Simulation summary

We ran HSE06 hybrid DFT on an added F atom (bonded to 1 C at 1.43 Å; 0.5 Å into the amorphous SiO2 from the interface at the C face (000-1) of 4H-SiC) at a C dangling bond (backed by three Si) with added F (charge 0; 0.2 Å into the 4H-SiC from the interface at the C face (000-1) of 4H-SiC) in a stack of nitrided SiO2 on the 4H-SiC{0001} faces (remark: one small model of the interface) and found that its IAO-derived net atomic charge q(F) in the ground state is -0.31 e.